{"formula": "double perovskite OsScBa₂O₆", "xc": "HSE06", "calculated density [g/cm3]": 7.48}
{"formula": "Ni₂BO₃F", "sg": "No. 33", "xc": "r²SCAN+U", "remark": "the magnetic order is undecided", "magnetic moment per atom [Bohr magnetons per atom]": 0.00}
{"formula": "PrHg4Zn2", "sg": "I4/mmm", "xc": "r2SCAN", "remark": "4f moments left out", "magnetic moment per atom [Bohr magnetons per atom]": 0.00}
{"formula": "ZrTh₃Sb₅", "sg": "No. 193", "xc": "r²SCAN+rVV10", "ΔHf [eV per atom]": -1.00}
{"formula": "Au₂Nb₂Ta", "sg": "No. 139", "case": "spin-unpolarized", "xc": "r2SCAN", "ΔHf [eV per atom]": -0.18}
{"formula": "Ga₃Pt₃Mg₂Nd", "sg": "No. 38", "xc": "r2SCAN", "average volume per atom [Å³/atom]": 18.3}
{"formula": "Sn₂Rb₂S₃", "sg": "No. 199", "xc": "r²SCAN+rVV10", "average volume per atom [Å³/atom]": 35.1}
{"formula": "SO₂Cl₄", "sg": "No. 43", "xc": "r²SCAN+D4", "ΔHf [eV per atom]": -0.52}
{"formula": "Bi₂Hg₂PdLi", "sg": "No. 22", "xc": "PBE", "calculated density [g/cm3]": 11.15, "crystal binding energy relative to isolated atoms [eV per atom]": 2.01, "total DOS at the Fermi energy [per eV per atom]": 0.31}
{"formula": "NaInTeSe", "sg": "I212121", "xc": "HSEsol", "average volume per atom [Å³/atom]": 33.1}
{"formula": "beta-CrPO₄", "xc": "PBE", "calculated density [g/cm3]": 3.83, "decomposition energy (negative if stable) [meV per atom]": -30, "crystal binding energy relative to isolated atoms [eV per atom]": 5.42}
{"formula": "PdLu₂P₂", "sg": "No. 194", "xc": "r2SCAN", "average volume per atom [Å³/atom]": 19.3}